Relaxed structures from a DFT study of Ni(CH2CHCH2)Cp adsorbed on Ni-terminated δ-Ni2Si(100) (axes b < a < c) precovered with 4.8 I per nm²

They can include metastable forms and reference structures, such as a clean host or a free molecule. Learned potentials proposed many of the starting structures, and made any amorphous part.

A slab (C8H10I5Ni49Si24), relaxed in rev-vdW-DF2 with the first 32 atoms held:
96
Lattice="10.2355 0 0 -0.551 10.2207 0 0 0 27.5" pbc="T T F"
Ni 0.311 1.679 6
Ni 7.85 4.234 6
Ni 5.154 6.789 6
Ni 2.457 9.344 6
Ni 4.737 0.949 6.646
Ni 2.041 3.504 6.646
Ni 9.58 6.059 6.646
Ni 6.883 8.614 6.646
Si 9.008 0.055 6.872
Si 6.311 2.61 6.872
Si 3.615 5.165 6.872
Si 0.918 7.72 6.872
Si 2.542 1.332 7.232
Si -0.155 3.887 7.232
Si 7.384 6.443 7.232
Si 4.687 8.998 7.232
Ni 8.507 2.226 7.459
Ni 5.81 4.782 7.459
Ni 3.114 7.337 7.459
Ni 0.417 9.892 7.459
Ni 6.777 0.401 8.104
Ni 4.081 2.956 8.104
Ni 1.384 5.511 8.104
Ni 8.923 8.067 8.104
Ni 0.762 2.154 8.508
Ni 8.3 4.709 8.508
Ni 5.604 7.264 8.508
Ni 2.907 9.819 8.508
Ni 9.268 0.329 9.154
Ni 6.571 2.884 9.154
Ni 3.874 5.439 9.154
Ni 1.178 7.994 9.154
Si 4.986 1.224 9.314
Si 2.303 3.776 9.336
Si 9.843 6.333 9.309
Si 7.14 8.886 9.286
Si 8.754 2.481 9.768
Si 6.052 5.038 9.784
Si 3.336 7.576 9.792
Si 0.653 10.132 9.791
Ni 2.778 1.585 9.918
Ni 0.1 4.147 9.895
Ni 7.629 6.707 9.886
Ni 4.925 9.257 9.874
Ni 7.221 0.864 10.559
Ni 4.506 3.433 10.559
Ni 1.809 5.966 10.631
Ni 9.366 8.504 10.599
Ni 0.31 1.686 11.04
Ni 5.163 6.807 11.035
Ni 2.51 9.383 11.006
Ni 7.843 4.204 11.069
Ni 9.52 6.004 11.516
Ni 6.837 8.607 11.51
Ni 4.716 0.939 11.566
Ni 2.02 3.448 11.582
Si 6.261 2.557 12.024
Si 8.409 10.201 12.05
Si 3.511 5.097 12.133
Si -0.173 3.83 12.183
Si 7.328 6.421 12.187
Si 0.814 7.601 12.161
Si 4.673 9.015 12.2
Si 2.562 1.317 12.287
Ni 0.405 9.833 12.323
Ni 8.496 2.197 12.442
Ni 5.778 4.776 12.385
Ni 3.064 7.309 12.362
Ni 8.818 7.994 12.949
Ni 6.772 0.394 12.962
Ni 4.086 2.957 12.982
Ni 1.272 5.434 13.031
H 9.411 5.084 14.598
I 4.082 8.133 14.617
I 1.612 0.281 14.698
I 5.258 4.251 14.845
C 0.228 4.934 14.842
I 7.938 1.528 14.89
H 0.876 7.072 15.176
C 1.094 6.01 15.271
I 8.055 7.724 15.275
H 0.279 2.749 15.421
C 0.718 3.736 15.517
C 2.124 5.452 16.116
C 1.931 4.04 16.188
H 2.954 6.008 16.543
H 2.578 3.323 16.689
Ni 0.377 5.015 17.101
H 8.245 5.87 17.741
H 8.582 3.396 17.872
C 9.328 4.066 18.305
C 9.116 5.466 18.266
H -0.099 7.38 18.349
C -0.029 6.315 18.578
H 9.981 3.622 19.063
H 0.682 6.04 19.363

A slab (C8H10I5Ni49Si24), relaxed in rev-vdW-DF2 with the first 32 atoms held:
96
Lattice="10.2355 0 0 -0.551 10.2207 0 0 0 27.5" pbc="T T F"
Ni 0.311 1.679 6
Ni 7.85 4.234 6
Ni 5.154 6.789 6
Ni 2.457 9.344 6
Ni 4.737 0.949 6.646
Ni 2.041 3.504 6.646
Ni 9.58 6.059 6.646
Ni 6.883 8.614 6.646
Si 9.008 0.055 6.872
Si 6.311 2.61 6.872
Si 3.615 5.165 6.872
Si 0.918 7.72 6.872
Si 2.542 1.332 7.232
Si -0.155 3.887 7.232
Si 7.384 6.443 7.232
Si 4.687 8.998 7.232
Ni 8.507 2.226 7.459
Ni 5.81 4.782 7.459
Ni 3.114 7.337 7.459
Ni 0.417 9.892 7.459
Ni 6.777 0.401 8.104
Ni 4.081 2.956 8.104
Ni 1.384 5.511 8.104
Ni 8.923 8.067 8.104
Ni 0.762 2.154 8.508
Ni 8.3 4.709 8.508
Ni 5.604 7.264 8.508
Ni 2.907 9.819 8.508
Ni 9.268 0.329 9.154
Ni 6.571 2.884 9.154
Ni 3.874 5.439 9.154
Ni 1.178 7.994 9.154
Si 4.988 1.223 9.316
Si 2.303 3.777 9.328
Si 9.843 6.335 9.314
Si 7.14 8.887 9.29
Si 8.754 2.481 9.77
Si 6.05 5.04 9.782
Si 3.336 7.578 9.793
Si 0.653 10.128 9.793
Ni 2.779 1.584 9.911
Ni 0.099 4.148 9.891
Ni 7.629 6.708 9.89
Ni 4.926 9.256 9.879
Ni 7.22 0.865 10.563
Ni 4.508 3.43 10.559
Ni 1.802 5.974 10.621
Ni 9.371 8.5 10.607
Ni 0.309 1.679 11.039
Ni 5.162 6.809 11.037
Ni 2.513 9.388 11.007
Ni 7.836 4.204 11.067
Ni 9.514 6.002 11.522
Ni 6.836 8.609 11.514
Ni 4.72 0.938 11.57
Ni 2.021 3.439 11.564
Si 6.258 2.558 12.031
Si 3.51 5.099 12.116
Si 8.413 10.201 12.052
Si -0.177 3.825 12.17
Si 7.324 6.421 12.192
Si 0.802 7.586 12.211
Si 4.675 9.016 12.21
Si 2.561 1.311 12.276
Ni 0.409 9.827 12.334
Ni 8.495 2.198 12.442
Ni 5.775 4.774 12.386
Ni 3.057 7.311 12.358
Ni 6.78 0.396 12.974
Ni 4.076 2.957 12.98
Ni 1.283 5.406 12.999
Ni 8.809 7.999 12.959
I 4.067 8.11 14.618
I 1.605 0.326 14.706
H 9.753 5.461 14.657
I 5.215 4.264 14.848
I 7.966 1.56 14.892
C 0.547 5.256 14.967
H 0.546 3 15.116
I 8.039 7.71 15.286
C 0.961 3.95 15.444
C 1.271 6.207 15.794
H 1.119 7.285 15.774
C 2.035 4.104 16.365
C 2.228 5.508 16.581
H 2.611 3.295 16.807
Ni 0.354 4.933 17.204
H 2.983 5.962 17.219
H 8.018 5.183 17.445
H 8.925 2.858 17.711
C 8.866 4.995 18.112
C 9.404 3.69 18.232
H 9.391 7.096 18.293
C 9.665 6.075 18.564
H 10.017 3.42 19.097
H 0.056 5.964 19.455

A slab (C8H10I5Ni49Si24), relaxed in rev-vdW-DF2 with the first 32 atoms held:
96
Lattice="10.2355 0 0 -0.551 10.2207 0 0 0 27.5" pbc="T T F"
Ni 0.311 1.679 6
Ni 7.85 4.234 6
Ni 5.154 6.789 6
Ni 2.457 9.344 6
Ni 4.737 0.949 6.646
Ni 2.041 3.504 6.646
Ni 9.58 6.059 6.646
Ni 6.883 8.614 6.646
Si 9.008 0.055 6.872
Si 6.311 2.61 6.872
Si 3.615 5.165 6.872
Si 0.918 7.72 6.872
Si 2.542 1.332 7.232
Si -0.155 3.887 7.232
Si 7.384 6.443 7.232
Si 4.687 8.998 7.232
Ni 8.507 2.226 7.459
Ni 5.81 4.782 7.459
Ni 3.114 7.337 7.459
Ni 0.417 9.892 7.459
Ni 6.777 0.401 8.104
Ni 4.081 2.956 8.104
Ni 1.384 5.511 8.104
Ni 8.923 8.067 8.104
Ni 0.762 2.154 8.508
Ni 8.3 4.709 8.508
Ni 5.604 7.264 8.508
Ni 2.907 9.819 8.508
Ni 9.268 0.329 9.154
Ni 6.571 2.884 9.154
Ni 3.874 5.439 9.154
Ni 1.178 7.994 9.154
Si 4.992 1.215 9.309
Si 2.294 3.771 9.307
Si 9.814 6.337 9.382
Si 7.141 8.873 9.361
Si 3.358 7.597 9.749
Si 8.749 2.47 9.76
Si 6.061 5.046 9.755
Si 0.651 10.137 9.769
Ni 2.782 1.586 9.901
Ni 0.083 4.142 9.896
Ni 4.941 9.268 9.94
Ni 7.624 6.701 10.006
Ni 4.509 3.398 10.549
Ni 1.758 5.948 10.545
Ni 7.243 0.858 10.625
Ni 9.367 8.535 10.655
Ni 0.345 1.707 11.02
Ni 7.948 4.26 10.989
Ni 5.238 6.894 11.007
Ni 2.513 9.429 11.007
Ni 4.737 0.959 11.561
Ni 2.003 3.478 11.551
Ni 6.885 8.675 11.635
Ni 9.51 6.102 11.672
Si 6.311 2.585 11.928
Si 3.58 5.148 11.858
Si 9.009 0.056 12.028
Si 0.918 7.71 11.955
Ni 3.108 7.329 12.147
Si 2.536 1.314 12.22
Si -0.19 3.88 12.196
Ni 5.787 4.76 12.152
Si 4.651 9.015 12.276
Ni 8.493 2.213 12.41
Si 7.301 6.513 12.382
Ni 0.422 9.864 12.362
Ni 4.006 2.97 12.963
Ni 1.369 5.487 12.957
Ni 6.69 0.433 13.111
Ni 8.786 8.138 13.227
H 5.99 4.557 13.892
C 6.689 5.461 13.97
Ni 6.015 8.296 13.989
H 7.628 5.011 14.327
H 4.068 6.452 14.258
I 2.025 0.022 14.685
H 7.653 0.616 14.658
I -0.081 6.561 14.711
I 5.299 1.913 14.849
I 9.194 2.767 14.81
I 2.54 4.093 14.751
H 9.201 9.641 14.818
C 6.115 6.431 14.927
C 4.802 6.865 14.947
C 6.978 9.763 14.958
C 8.294 9.142 15.177
H 6.767 6.682 15.769
H 4.394 7.381 15.817
C 6.171 9.42 16.102
H 5.147 9.74 16.277
C 8.257 8.555 16.473
H 9.103 8.098 16.985
C 6.977 8.707 17.014
H 6.652 8.344 17.988

A slab (C8H10I5Ni49Si24), relaxed in rev-vdW-DF2 with the first 32 atoms held:
96
Lattice="10.2355 0 0 -0.551 10.2207 0 0 0 27.5" pbc="T T F"
Ni 0.311 1.679 6
Ni 7.85 4.234 6
Ni 5.154 6.789 6
Ni 2.457 9.344 6
Ni 4.737 0.949 6.646
Ni 2.041 3.504 6.646
Ni 9.58 6.059 6.646
Ni 6.883 8.614 6.646
Si 9.008 0.055 6.872
Si 6.311 2.61 6.872
Si 3.615 5.165 6.872
Si 0.918 7.72 6.872
Si 2.542 1.332 7.232
Si -0.155 3.887 7.232
Si 7.384 6.443 7.232
Si 4.687 8.998 7.232
Ni 8.507 2.226 7.459
Ni 5.81 4.782 7.459
Ni 3.114 7.337 7.459
Ni 0.417 9.892 7.459
Ni 6.777 0.401 8.104
Ni 4.081 2.956 8.104
Ni 1.384 5.511 8.104
Ni 8.923 8.067 8.104
Ni 0.762 2.154 8.508
Ni 8.3 4.709 8.508
Ni 5.604 7.264 8.508
Ni 2.907 9.819 8.508
Ni 9.268 0.329 9.154
Ni 6.571 2.884 9.154
Ni 3.874 5.439 9.154
Ni 1.178 7.994 9.154
Si 4.996 1.216 9.301
Si 2.296 3.781 9.31
Si 9.841 6.33 9.317
Si 7.136 8.884 9.304
Si 8.751 2.494 9.758
Si 6.038 5.023 9.782
Si 3.352 7.577 9.784
Si 0.647 10.141 9.786
Ni 2.779 1.579 9.867
Ni 0.092 4.154 9.913
Ni 7.629 6.702 9.884
Ni 4.932 9.25 9.9
Ni 7.217 0.883 10.553
Ni 4.454 3.368 10.567
Ni 1.837 5.959 10.607
Ni 9.373 8.515 10.604
Ni 5.204 6.861 11.025
Ni 2.462 9.352 11.024
Ni 0.282 1.679 11.074
Ni 7.896 4.241 11.072
Ni 4.719 0.888 11.535
Ni 1.994 3.448 11.527
Ni 9.533 6.067 11.55
Ni 6.903 8.598 11.549
Si 8.966 0.026 12.008
Si 6.239 2.547 12.044
Si 2.529 1.288 12.15
Si 0.877 7.647 12.079
Si -0.197 3.867 12.233
Ni 5.756 4.751 12.172
Si 3.523 5.068 12.153
Si 7.341 6.42 12.213
Ni 3.106 7.3 12.348
Si 4.72 8.99 12.253
Ni 0.406 9.871 12.415
Ni 8.476 2.224 12.457
Ni 6.786 0.398 12.949
Ni 4.043 2.893 12.973
Ni 1.32 5.451 12.953
Ni 8.912 8.085 13.086
I 3.797 8.149 14.692
I 7.51 6.802 14.837
H 3.696 1.088 14.861
I 7.915 1.536 14.908
C 3.467 2.157 14.872
H 2.411 2.454 14.866
I 0.142 9.402 14.877
H 5.578 2.758 15.043
C 4.549 3.13 15.027
I 0.481 4.624 15.133
H 3.348 4.946 15.37
C 4.256 4.397 15.636
H 5.102 5.016 15.945
Ni 3.731 2.899 16.793
H 2.558 0.476 17.772
C 3.019 1.407 18.097
H 1.26 2.805 18.228
H 5.188 0.84 18.277
C 2.328 2.637 18.338
C 4.412 1.595 18.371
C 4.602 2.961 18.698
C 3.31 3.615 18.664
H 5.55 3.443 18.923
H 3.124 4.664 18.879

A slab (C8H10I5Ni49Si24), relaxed in rev-vdW-DF2 with the first 32 atoms held:
96
Lattice="10.2355 0 0 -0.551 10.2207 0 0 0 27.5" pbc="T T F"
Ni 0.311 1.679 6
Ni 7.85 4.234 6
Ni 5.154 6.789 6
Ni 2.457 9.344 6
Ni 4.737 0.949 6.646
Ni 2.041 3.504 6.646
Ni 9.58 6.059 6.646
Ni 6.883 8.614 6.646
Si 9.008 0.055 6.872
Si 6.311 2.61 6.872
Si 3.615 5.165 6.872
Si 0.918 7.72 6.872
Si 2.542 1.332 7.232
Si -0.155 3.887 7.232
Si 7.384 6.443 7.232
Si 4.687 8.998 7.232
Ni 8.507 2.226 7.459
Ni 5.81 4.782 7.459
Ni 3.114 7.337 7.459
Ni 0.417 9.892 7.459
Ni 6.777 0.401 8.104
Ni 4.081 2.956 8.104
Ni 1.384 5.511 8.104
Ni 8.923 8.067 8.104
Ni 0.762 2.154 8.508
Ni 8.3 4.709 8.508
Ni 5.604 7.264 8.508
Ni 2.907 9.819 8.508
Ni 9.268 0.329 9.154
Ni 6.571 2.884 9.154
Ni 3.874 5.439 9.154
Ni 1.178 7.994 9.154
Si 7.143 8.888 9.226
Si 2.296 3.781 9.289
Si 9.849 6.338 9.323
Si 5.01 1.228 9.374
Si 8.755 2.485 9.709
Si 6.065 5.026 9.744
Si 0.659 10.162 9.73
Si 3.352 7.606 9.774
Ni 2.796 1.592 9.87
Ni 0.087 4.143 9.898
Ni 7.654 6.709 9.864
Ni 4.949 9.284 9.88
Ni 4.523 3.385 10.608
Ni 1.777 6.004 10.581
Ni 7.299 0.892 10.744
Ni 9.408 8.579 10.661
Ni 5.171 6.758 11.029
Ni 0.221 1.638 11.096
Ni 7.855 4.196 11.065
Ni 2.401 9.352 11.079
Ni 6.901 8.571 11.409
Ni 1.987 3.453 11.506
Ni 9.553 6.035 11.574
Ni 4.778 0.9 11.653
Si 6.327 2.607 11.924
Si 3.563 5.119 11.873
Si 8.946 0.001 12.142
Si 2.46 1.254 12.097
Si 7.334 6.388 12.122
Si 0.82 7.671 12.115
Si 4.675 8.849 12.109
Si 10.014 3.858 12.177
Ni 5.737 4.729 12.421
Ni 3.068 7.291 12.363
Ni 0.371 9.871 12.634
Ni 8.5 2.222 12.736
Ni 1.41 5.411 13.038
Ni 8.773 8.017 13.034
Ni 3.869 2.858 13.093
Ni 6.271 10.024 13.254
H 7.887 4.274 14.097
C 8.659 3.54 14.314
H 7.021 6.333 14.411
C 7.396 7.363 14.375
Ni 9.213 0.224 14.499
I 4.819 0.869 14.555
C 6.405 8.46 14.601
I 1.906 3.495 14.662
H 9.602 3.975 14.65
I 2.58 7.063 14.826
H 5.366 8.161 14.78
I 5.37 4.561 14.934
H 7.162 2.176 15.046
C 8.236 2.371 15.011
C 8.601 7.679 15.087
I 0.888 10.206 15.089
H 9.391 6.966 15.328
C 7.057 9.375 15.524
C 8.36 8.891 15.842
C 9.067 1.661 15.92
H 6.502 10.084 16.134
H 10.033 2.11 16.159
H 8.908 9.153 16.745
H 8.586 1.18 16.776

A slab (C8H10I5Ni49Si24), relaxed in rev-vdW-DF2 with the first 32 atoms held:
96
Lattice="10.2355 0 0 -0.551 10.2207 0 0 0 27.5" pbc="T T F"
Ni 0.311 1.679 6
Ni 7.85 4.234 6
Ni 5.154 6.789 6
Ni 2.457 9.344 6
Ni 4.737 0.949 6.646
Ni 2.041 3.504 6.646
Ni 9.58 6.059 6.646
Ni 6.883 8.614 6.646
Si 9.008 0.055 6.872
Si 6.311 2.61 6.872
Si 3.615 5.165 6.872
Si 0.918 7.72 6.872
Si 2.542 1.332 7.232
Si -0.155 3.887 7.232
Si 7.384 6.443 7.232
Si 4.687 8.998 7.232
Ni 8.507 2.226 7.459
Ni 5.81 4.782 7.459
Ni 3.114 7.337 7.459
Ni 0.417 9.892 7.459
Ni 6.777 0.401 8.104
Ni 4.081 2.956 8.104
Ni 1.384 5.511 8.104
Ni 8.923 8.067 8.104
Ni 0.762 2.154 8.508
Ni 8.3 4.709 8.508
Ni 5.604 7.264 8.508
Ni 2.907 9.819 8.508
Ni 9.268 0.329 9.154
Ni 6.571 2.884 9.154
Ni 3.874 5.439 9.154
Ni 1.178 7.994 9.154
Si 4.982 1.224 9.297
Si 9.841 6.319 9.3
Si 7.142 8.888 9.332
Si 2.291 3.768 9.358
Si 8.737 2.469 9.768
Si 6.041 5.034 9.779
Si 3.353 7.581 9.779
Si 0.646 10.135 9.768
Ni 2.77 1.575 9.94
Ni 0.076 4.13 9.94
Ni 7.631 6.707 9.893
Ni 4.939 9.26 9.89
Ni 4.462 3.419 10.543
Ni 1.827 5.918 10.544
Ni 7.203 0.864 10.619
Ni 9.362 8.515 10.618
Ni 0.347 1.716 11
Ni 7.901 4.26 11.033
Ni 5.232 6.875 11.046
Ni 2.481 9.396 11.031
Ni 4.71 0.926 11.516
Ni 9.552 6.033 11.52
Ni 2.011 3.472 11.624
Ni 6.901 8.638 11.59
Si 8.999 0.045 11.969
Si 6.266 2.588 11.994
Si 0.896 7.671 11.994
Ni 5.768 4.78 12.208
Si 3.53 5.074 12.224
Si 7.365 6.391 12.178
Ni 3.113 7.295 12.213
Si 4.633 8.984 12.172
Si 2.506 1.352 12.303
Ni 8.471 2.192 12.332
Si -0.134 3.851 12.3
Ni 0.386 9.853 12.328
Ni 4.119 2.901 12.941
Ni 1.323 5.544 12.939
Ni 6.604 0.364 13.082
Ni 8.883 7.902 13.082
I 1.62 0.178 14.702
I 9.01 2.876 14.707
I 7.212 8.978 14.741
I 5.187 1.696 14.887
I 0.044 6.553 14.867
H 4.575 6.962 14.925
H 3.675 4.619 15.143
C 3.967 6.693 15.794
C 3.449 5.376 15.904
H 7.483 5.507 16.155
H 3.468 7.53 16.295
C 6.928 5.467 17.09
C 2.909 5.003 17.16
Ni 4.82 5.615 17.25
H 6.572 3.28 17.367
H 2.677 3.953 17.354
C 6.454 4.298 17.728
H 6.74 7.644 17.653
H 2.351 5.731 17.758
C 6.521 6.604 17.883
C 5.713 4.706 18.888
C 5.814 6.129 19.022
H 5.2 4.04 19.578
H 5.384 6.733 19.816
